DFT results

HfTi2 in P6/mmm by r2SCAN -> maximum magnetic moment on an individual atom 0.71 Bohr magnetons, spontaneous magnetization 0.00 T, magnitude of the spin polarization at the Fermi level 0.0 %, FM stabilisation energy against the most favourable competing order -15 meV per magnetic atom
Ni2SrSi2 in I4/mmm by r2SCAN -> ρ_calc 5.19 g/cm^3, energy of cohesion 4.65 eV/atom, D(EF) 0.57 per eV per atom
(211) ThPt3S4 surface in Pm-3n by r²SCAN+rVV10 -> specific surface energy 1.01 J/m²
Sn2RbCl5 in I4/mcm by HSE06 -> computed band gap 3.78 eV